DFT results

According to PBE0-D3(BJ), the gas-phase reaction ZrH(OMe)3 → ZrH(OMe)2 + OMe (remark: not checked against measurements) has a bond dissociation energy at 298 K (as an enthalpy) of 476.8 kJ mol⁻¹ and a reaction entropy change at 298 K, 1 bar of 175 J/(mol K).

According to PBE0-D3(BJ), the gas-phase reaction Ga(nPr)Cl2 → GaCl2 + nPr (remark: not checked against measurements) has a bond dissociation energy at 298 K (as an enthalpy) of 291.0 kJ mol⁻¹ and a reaction entropy change at 298 K, 1 bar of 183 J/(mol K).

At the CCSD(T)//PBE0-D3(BJ) level, the gas-phase reaction BHBr2 → BBr2 + H (remark: not checked against measurements) shows a bond dissociation energy at 298 K (as an enthalpy) of 432.2 kJ mol⁻¹.

According to ωB97M-V//PBE0-D3(BJ), the gas-phase reaction MnCp(CO)2(NCMe) → MnCp(CO)(NCMe) + CO (NCMe: acetonitrile) (remark: this method missed its lab check; unsure, as CCSD(T) disagrees) has a bond dissociation energy at 298 K (as an enthalpy) of 140.9 kJ mol⁻¹, a free energy change ΔG for the reaction at 298 K, 1 bar of 85 kJ mol⁻¹, a free energy change ΔG for the reaction at 500 K, 1 bar of 47 kJ mol⁻¹ and a free energy change ΔG for the reaction at 700 K, 1 bar of 9 kJ mol⁻¹.

According to CCSD(T)//PBE0-D3(BJ), the gas-phase reaction ZnCl(NEt2) → Zn(NEt2) + Cl has a bond dissociation energy at 298 K (as an enthalpy) of 455.7 kJ mol⁻¹.

At the PBE0-D3(BJ) level, the gas-phase reaction HfEt → Hf + Et (remark: not checked against measurements; spin-orbit coupling is treated only roughly) shows a bond dissociation energy at 298 K (as an enthalpy) of 223.7 kJ mol⁻¹ and a reaction entropy change at 298 K, 1 bar of 119 J/(mol K).

According to ωB97M(2)//PBE0-D3(BJ), the gas-phase reaction BiMe2(tBu) → BiMe2 + tBu (remark: not checked against measurements) has a bond dissociation energy at 298 K (as an enthalpy) of 192.0 kJ mol⁻¹.

According to ωB97M(2)//PBE0-D3(BJ), the gas-phase reaction B(vinyl)Cl2 → BCl2 + vinyl (remark: not checked against measurements) has a bond dissociation energy at 298 K (as an enthalpy) of 493.4 kJ mol⁻¹.

At the ωB97M-V//PBE0-D3(BJ) level, the gas-phase reaction Co(MeCp)(C4H6) → Co(C4H6) + MeCp (C4H6: butadiene) (remark: not checked against measurements; unsure, as CCSD(T) disagrees; a ground state's spin is unsure) shows a bond dissociation energy at 298 K (as an enthalpy) of 376.5 kJ mol⁻¹, a free energy change ΔG for the reaction at 298 K, 1 bar of 309 kJ mol⁻¹, a free energy change ΔG for the reaction at 500 K, 1 bar of 263 kJ mol⁻¹ and a free energy change ΔG for the reaction at 700 K, 1 bar of 217 kJ mol⁻¹.

According to PBE0-D3(BJ), the gas-phase reaction PbH3 → PbH2 + H has a bond dissociation energy at 298 K (as an enthalpy) of 134.9 kJ mol⁻¹ and a reaction entropy change at 298 K, 1 bar of 104 J/(mol K).

At the r2SCAN-D4//PBE0-D3(BJ) level, the gas-phase reaction SeMePh → SeMe + Ph (remark: not checked against measurements) shows a bond dissociation energy at 298 K (as an enthalpy) of 292.5 kJ mol⁻¹.

According to CCSD(T)//PBE0-D3(BJ), the gas-phase reaction GeMe2(OH)2 → GeMe(OH)2 + Me has a bond dissociation energy at 298 K (as an enthalpy) of 342.0 kJ mol⁻¹.